formula & symmetry & case & theory & remark & result \\
\hline
SrMgF4 & P4/nmm & - & PBE0 & - & calculated min. direct gap 8.893 eV \\
Sc3InAl2N6 & P4mm & biaxially strained by -0.8% in the (001) plane & DFT-PBE & - & strain perpendicular to the (001) plane 0.648 % \\
elpasolite Rb2KInF6 & - & biaxially strained by +2.4% in the (001) plane & DFT-PBE & doubtful & directionally averaged hole effective mass (harmonic mean) 2.346 mₑ \\
elpasolite Na2LiAlH6 & - & uniaxial strain ∥ [110]: -1% & DFT-r2SCAN & - & calculated min. direct gap 3.491 eV \\
wurtzite InN & P63mc & uniaxial strain ∥ [0001]: +0.8% & PBEsol+D3(BJ) & - & ΔE vs. the undeformed cell 0.494 meV per atom; uniaxial stress (+ tensile, − compressive) 1.411 GPa \\
MgBrI & P3m1 & - & PBE+D3(BJ) & without LO-TO splitting & top zone-centre optical mode 279 cm^-1 \\
SMoO6 & P4212 & - & DFT (LDA) & - & formation energy -1.40 eV atom⁻¹ \\
HfZrCo6B & P4mm & - & SevenNet-0 (machine-learned potential) & doubtful: it relaxed to a cell whose proportions differ from the given one's by over 8% & Voigt–Reuss–Hill shear modulus 46.60 GPa; E_Hill 128.9 GPa; c11 249.5 GPa; c12 143.8 GPa; c13 165.6 GPa; c33 210.0 GPa \\
CdI2-type HfSe2 & - & uniaxial strain ∥ [11-20]: -1% & rev-vdW-DF2 & - & minimum optical phonon frequency ω_min at the Γ point (imaginary modes negative) 98.21 cm^-1 \\
NaZn2 & P6/mmm & 16 GPa & DFT (LDA) & - & density of states within about 0.2 eV of the Fermi energy 0.251 states/eV per atom \\
YPaO4 & I41/amd & biaxially strained by +3% in the (001) plane & r2SCAN+D3(BJ) & without LO-TO splitting & top zone-centre optical mode 648 cm^-1 \\
L11 PtPd & R-3m & -1% biaxial strain in the (0001) plane & DFT-PBEsol & - & density of states within about 0.2 eV of the Fermi energy 1.807 states/eV per atom; mean Fermi speed 3.527 10⁵ m/s; ΔE vs. the undeformed cell 3.616 meV per atom; average in-plane stress (σxx + σyy)/2 (tensile > 0) -3.949 GPa \\
YCo3B2 & P6/mmm & - & DFT-PBE & - & density of states within about 0.2 eV of the Fermi energy 0.580 states/eV per atom \\
Sr2ScTaO6 & P4/mmm & - & DFT-PBE & - & directionally averaged hole effective mass (harmonic mean) 1.475 mₑ \\
HfVS4 & - & two-dimensional crystal & DFT-PBEsol & - & workfunction 5.76 eV \\
GaNbS4 & - & two-dimensional crystal & DFT-PBEsol & - & workfunction 6.07 eV \\